Computed values

| Crystal | Symmetry | System | Method | Remark | Result |
|---|---|---|---|---|---|
| GaAl<sub>6</sub>BN<sub>8</sub> | F-43m, no. 216 | pressure: 1.5 GPa | HSE06+BSE | - | n(589 nm) with excitonic effects 2.228 |
| LuSc<sub>3</sub>N<sub>4</sub> | P-43m, no. 215 | - | PBEsol | - | ε<sub>s</sub> 12.7 |
| Cs2PdH4 | P42/mnm | +3.6% uniaxial strain along [001] | HSE06 | - | theoretical E<sub>g</sub> (direct) 4.132 eV |
| Ti<sub>4</sub>GaSn | P-6m2, no. 187 | - | HSE03 | - | lowest Γ-point phonon frequency excluding acoustic modes (imaginary reported as negative) 98.24 cm^-1 |
| SrSc<sub>2</sub>SnO<sub>6</sub> | R3, no. 146 | pressure: 4 GPa | PBEsol | - | lowest Γ-point phonon frequency excluding acoustic modes (imaginary reported as negative) 120.9 cm^-1; average ε<sub>∞</sub> 4.500; mean long-wavelength refractive index 2.121; n<sub>e</sub> − n<sub>o</sub> -0.076 |
| Sr4SbPBr2 | #119 | at 4 GPa | r2SCAN | - | lowest Γ-point phonon frequency excluding acoustic modes (imaginary reported as negative) 57.68 cm^-1 |
| LaCo<sub>2</sub>GeSi | I4mm, no. 107 | - | AM05 | - | volume per atom 16.0 Å3/atom |
| L12 Ni3Ge | Pm-3m | - | HISS | - | volume per atom 10.8 Å3/atom |
| Pb<sub>3</sub>ZnSTe<sub>2</sub>Se | Pm, no. 6 | - | HSE06 | - | crystal density 6.959 g cm⁻³; average nearest-neighbour interatomic distance 2.706 Å; cell parameter a 7.569 Å; lattice constant b 4.380 Å; c lattice constant 7.743 Å; angle between the a and c axes of the conventional cell 101.7 degrees |
| Ti2Pd2GeSi | R3m | +1.2% biaxial strain in the (0001) plane | PBEsol | without LO-TO splitting | ω<sub>max</sub>(Γ) 318 cm^-1 |
| CaAgP | P6<sub>3</sub>/mmc, no. 194 | - | evGW@r2SCAN | - | theoretical band gap 0.89 eV |
| ordered ZrGeTe<sub>0.5</sub>Se<sub>0.5</sub> | P4mm, no. 99 | - | r2SCAN | - | volume per atom 21.4 Å3/atom |